Computed values

Formula; Space group; Case; Method; Remark; Result
rock-salt MgO; -; fluorine atom occupying an oxygen lattice site, defects of charge +1 at 1 × 10²⁰ cm⁻³, no scattering by free electrons or holes; HSE06 (partly with r2SCAN force constants) + T-matrix and Boltzmann transport; "the same calculation in r2SCAN missed its lab check on dopants that give free carriers; the defect's scattering is probably a little low"; "loss of lattice thermal conductivity (LTC) at 300 K 8.8 %; defect-induced thermal resistivity at 300 K 1.8 m K/kW"
the gas-phase reaction Ir(thd)(C2H4)2 + H2 → IrH(C2H4)2 + Hthd; -; thd: 2,2,6,6-tetramethyl-3,5-heptanedionato; r2SCAN-D4//PBE0-D3(BJ); not checked against measurements; ΔH_298K for the reaction 138.2 kJ/mol
sinoite (Si2N2O); -; silicon–nitrogen divacancy (Va_Si–Va_N), charge +1, spin 1, about C1 symmetry, nucleus: Si with 1 O at 1.62 Å and 3 N at 1.72 to 1.74 Å, 1.72 Å from the atom with the most spin, mean of 2 alike; DD-PBE0 on HSE06 geometries; -; Voronoi atomic spin population ρ 0.006 electrons
bilayer ZrSe2 (antiparallel, AbC AcB stacking); -; -2% in-plane biaxial strain, sites labeled bottom to top, uppercase for anions and lowercase for cations; HSE06 on r2SCAN+rVV10 geometries; not checked against measurements; calculated bandgap energy 0.8 eV
Al2Cl6-adsorbed α-cristobalite SiO2 (101) surface, 4.9 single silanol groups/nm²; -; not dissociated, surface concentration 0.61E14 cm-2; rev-vdW-DF2//r2SCAN+rVV10; "the same calculation in r2SCAN+rVV10 missed its lab check; partly dissociated, with a bond stretched by over 18%; at best metastable, as a reacted form is lower in r2SCAN+rVV10"; adsorption energy (negative if bound) -1.20 eV
CO on an unpassivated Si(100) wafer surface, p(2×2) with buckled dimers; -; not dissociated, surface concentration 0.85E14 cm-2; r2SCAN+rVV10; -; "shortest bond from adsorbate C to surface Si 1.85 Å; largest change in C-O bond length on adsorption 0.011 Å"
vacuum-separated ZrO2 (110) slab containing 8 cation layers and constructed from the monoclinic structure (space group P21/c); -; top and bottom surfaces each with 1 × (3 O exchanged for 2 N) per 39 Å² cell; HSE06 on r2SCAN+rVV10 geometries; "this method missed its lab check; the k-mesh can miss a band edge"; ionisation potential from the bulk valence band maximum averaged over the two faces 6.50 eV
TaCp(CO) adsorbed on Si-terminated TaSi2(10-12); -; -; rev-vdW-DF2; the surface itself rearranges; "max. C-C bond length (adsorbate) 1.43 Å; Ta–O bond distance in the adsorbate 2.12 Å; C–O bond distance in the adsorbate 1.39 Å"
pair of neutral Li and Ge atoms in vacuum; -; lowest potential curve found, separated-atom asymptote set to zero; scalar-relativistic Hartree-Fock; not checked against measurements; "E_int at R = 0.3 Å 794.9 eV; E_int at R = 0.35 Å 553.2 eV; E_int at R = 0.4 Å 403.0 eV; E_int at R = 0.45 Å 302.7 eV; E_int at R = 0.5 Å 230.7 eV; E_int at R = 0.6 Å 135.5 eV"
Ta_Al defect 2.1 Å beneath the Al/Ni-terminated (110) surface of NiAl; -; -; rev-vdW-DF2; -; "Δz of Ta from the topmost clean-surface atoms (positive outward) -2.03 Å; Ta offset from the lattice site 0.09 Å; shortest d(Ta–Ni) 2.44 Å; shortest d(Ta–Al) 2.91 Å; AIM atomic charge q_Ta 0.99 e; maximum host-atom displacement Δr_max 0.12 Å"
polar orthorhombic (Pca21) ZrO2 with Mg on 3.12% of the cation sites and Mo on 3.12% of the cation sites; -; stress-free, one quasi-random Zr30MgMoO64 cell; DFT (LDA); not checked against measurements; calculated bandgap energy (counting any defect levels) 1.8 eV
Ag at the (10-12)[1-210] symmetric tilt boundary in hexagonal close-packed Ru; -; substitutional at Ru site, 2.92 solute atoms/nm²; DFT-r2SCAN; -; "d_min(Ag-Ru) 2.60 Å; Bader charge on the silver solute -0.06 e; expansion normal to the boundary relative to the clean boundary 0.09 Å"
the aqueous cleavage of the Al-N bond of [Al(OH)3-NH2]⁻ (a cluster model of AlN in an alkali) by HF2⁻; -; 3 further explicit waters, etchant at 1 mol/L, a path on which the metal first binds the new group; B3LYP-D4/C-PCM; "this method missed its lab check; continuum solvation is poor at so high a charge; the metal has fewer neighbors than in many solids, so may react far more easily than its film; the metal may hold too few waters; ωB97M-V's barriers on metals are below measured ones"; ΔG(lower → upper point) at T = 25 °C using the barrier-determining pair from ωB97M-V 20.6 kJ/mol
aniline adsorbed on W(110), with half a layer of O in threefold hollows (2×1); -; coverage 0.88 per nm², intact; r2SCAN+rVV10; -; "E_def,surf 0.26 eV; adsorbate deformation energy 0.07 eV; interaction energy of the deformed adsorbate and surface -1.68 eV; ΔE_c,nl on adsorption (nonlocal dispersion term) -0.56 eV"
wurtzite GaN; P63mc; Mn on Ga's site, net spin 2 μB at charge +2 and 3 μB at charge +1; HISS; such values missed their lab check; "relaxation energy in charge state +2, from the equilibrium geometry of charge state +1 0.63 eV; mean number of phonons emitted (Huang–Rhys factor) on relaxing in charge state +2 from the charge +1 geometry 11; accepting-mode phonon energy ħΩ for charge state +2, along the +2/+1 configuration coordinate 51 meV; relaxation energy in charge state +1, from the equilibrium geometry of charge state +2 0.83 eV; mean number of phonons emitted (Huang–Rhys factor) on relaxing in charge state +1 from the charge +2 geometry 15; accepting-mode phonon energy ħΩ for charge state +1, along the +2/+1 configuration coordinate 52 meV"
supported Mn_4 cluster on a single layer of WSe2; -; most stable 3D or vertical isomer; r2SCAN+rVV10; -; "minimum intra-cluster Mn-Mn bond length 2.65 Å; shortest adsorbate–Se(surface) distance 2.62 Å; Bader charge transfer from the cluster to the support (positive when the cluster loses electrons) 1.22 e; m_s of the cluster (Hirshfeld, net) 8.7 μB; cluster/support interaction energy with the isolated cluster kept at its adsorbed geometry (positive for attraction) 1.53 eV"
clean Si0.75Ge0.25(001)-(2×1); -; reaction AsH3(g) → AsH2* + H* (dissociative adsorption) at the two atoms of one dimer (bare Si and bare Si), slab model with a 2.41 nm² lateral cell; HSE06-D3(BJ)//r2SCAN+rVV10; "not checked against measurements; one random arrangement of the alloy"; "pre-reaction adsorption energy, negative when bound -1.17 eV; overall reaction energy, from the separated reactants to the product -2.53 eV"
gas-phase dissociative ionization e⁻ + GaH3(PMe3) → GaH2(PMe3) + H⁺ + 2 e⁻; -; -; PBE0-D3(BJ)//ωB97X-D3(BJ); not checked against measurements; 0 K thermochemical threshold energy 16.94 eV
OH-terminated amorphous Al2O3 (7.2 OH nm⁻²); -; inhibitor layer of aniline (bound by aniline + OH* → C6H6N* + H2O), 1.11 nm² of surface per supercell; ωB97M-V//r2SCAN+rVV10; "r2SCAN+rVV10 missed its lab check on layers' densities and losses; one patch of a glass that a learned potential made; the full layer is unfavourable at 200 °C and 100 Pa; the slab has a lower form"; number of molecules per unit area at saturation (until sites run out or further molecules gain over 0.6 eV less than the first) 4.5 molecules per nm²
amorphous-phase InGaZnO4; -; "In atom (bonded to 5 O; to 6 O without the defect; 2.41 Å from the defect) at interstitial H (charge -1; as a hydroxyl; nearest metals Ga at 2.3 Å, In at 2.4 Å, Ga at 2.4 Å, Ga at 2.6 Å and In at 3.0 Å)"; HSE06 on r2SCAN geometries; "such values missed their lab check, which had only other elements; a learned potential made the glass; metals trap two of the electrons, and in HSE06 such forms are almost never as stable as charge +1; includes a lasting rearrangement of the glass"; ¹¹⁵In quadrupolar coupling constant C_Q 181 MHz
bare Mo(110); -; "reaction Mo(NtBu)2(NMe2)2 → C12H29MoN4* + H* (by C-H scission; Mo(NtBu)2(NMe2)2 = bis(tert-butylimido)bis(dimethylamido)molybdenum), 1.54 nm² cell"; r2SCAN+rVV10; -; "Bader partial charge on the reacting Mo atom in the transition-state structure 0.20 e; Bader partial charge on the reacting C atom in the transition-state structure 0.12 e; Bader partial charge on the reacting H atom in the transition-state structure -0.14 e"
amorphous Si3N4 with 4.3 NH2 and 4.3 NH per nm²; -; "reaction [C5H7O2]* + Ru(dmpd)2 → dmpd* + [C5H7O2]Ru(dmpd) (Ru(dmpd)2 = bis(2,4-dimethylpentadienyl)ruthenium) at a full inhibitor layer of acetylacetone (enol) (bound by Hacac + NH2* → C5H7O2* + NH3; 3.4 per nm²), less one molecule per cell,, 1.16 nm² cell, gas at 10 Pa"; transition-state theory on r2SCAN+rVV10; "not checked against measurements; from a constrained structure, not a true saddle; its edge-sharing tetrahedra may be unusually reactive; one patch of a glass that a learned potential made; the final products' energy is unknown; the slab has a lower form; with estimated vibrations"; "log10(r_net / s⁻¹) per site at 150 °C, competing reactions neglected -77.8; log10(r_net / s⁻¹) per site at 250 °C, competing reactions neglected -63.4; log10(r_net / s⁻¹) per site at 350 °C, competing reactions neglected -53.5"
COH* dissociation into CO* and H* on the Si-terminated C49-TiSi2(021) surface (a < c < b); -; -; optB88-vdW//rev-vdW-DF2; not checked against measurements; ΔE_rxn (species adsorbed separately) -0.73 eV
wurtzite Al0.67Sc0.33N carrying Si on the cation sublattice at 4.17% site occupancy and C on the anion sublattice at 4.17% site occupancy; -; zero stress, one Al30Sc16Si2C2N46 special quasirandom structure (SQS); DFT-r2SCAN; the same calculation in HSE06 missed its lab check; calculated bandgap energy (counting any defect levels) 2.6 eV